Computed values

tungsten trioxide (WO₃) (P-3m1, No. 164) / r2SCAN / net magnetic moment μ 0.00 Bohr magnetons per atom
Be₄BO₄N (R3m, No. 160) / HSEsol / theoretical smallest valence-to-conduction band separation at the same k-point 8.81 eV / ρ 3.19 g cm⁻³ / E_compound − E_competing phases 57 meV atom⁻¹
Ni₆SnSb (Pmmn, No. 59) / r2SCAN / cell volume per atom 12.5 Å3/atom
Tl₂SrTe₂ (R-3m, No. 166), start: r²SCAN / GW (G0W0@r2SCAN) / theoretical Eg 1.93 eV
gallium oxide (Ga₂O₃) (R-3m, No. 166) / r2SCAN+rVV10 / net magnetic moment μ 0.00 Bohr magnetons per atom
fluorosulfuryl azide (N₃SO₂F) (Cc, No. 9), (11-1) surface / r2SCAN+rVV10 (remark: may be polar) / surface formation energy 0.25 J/m2
sodium digermanate (Na₂Ge₂O₅) (P2₁/c, No. 14) / r2SCAN / incompressibility 42 GPa
CsRuIr₂As₃ (F222, No. 22) / r2SCAN / net magnetic moment μ 0.00 Bohr magnetons per atom
MoSi₆PSe₈S₈ (P1, No. 1) / r2SCAN+rVV10 / cell volume per atom 25.5 Å3/atom
Ge₂TeSe (R-3m, No. 166) / HSE06 / theoretical smallest valence-to-conduction band separation at the same k-point 0.48 eV / theoretical Eg (with SOC) 0.36 eV
α-cristobalite GeO2 (P41212) / r2SCAN / net magnetic moment μ 0.00 Bohr magnetons per atom
lithium tellurate (Li₂TeO₄) (P4₁22, No. 91) / G0W0 with spin-orbit coupling / theoretical Eg 5.63 eV
BiCuF₈ (P-1, No. 2) / HSE06+D3 / net magnetic moment μ 0.00 Bohr magnetons per atom
Ru₂Ir₃ZnAlSi₃ (C2/m, No. 12) / r2SCAN / cell volume per atom 12.9 Å3/atom
Ca₃HfP₂Se₂ (R-3m, No. 166) / GLLB-SC / theoretical GLLB-SC direct–fundamental gap difference 0.96 eV
CsRbSc₄Hf₆N₁₂ (Pmma, No. 51) / r2SCAN / net magnetic moment μ 0.00 Bohr magnetons per atom